First-principles data

DFT (r2SCAN) predicts that O8 Sn3 Zn2 in P6₃mc (300 K) has a phonon frequency at which cumulative κ_lat reaches 50% of the total of 60 cm⁻¹ and a phonon frequency at which cumulative κ_lat reaches 90% of the total of 160 cm⁻¹.
r²SCAN+rVV10 predicts that P2 Rb1 S7 V1 in C2 (300 K) has a phonon frequency at which cumulative κ_lat reaches 50% of the total of 49 cm⁻¹ and a phonon frequency at which cumulative κ_lat reaches 90% of the total of 246 cm⁻¹.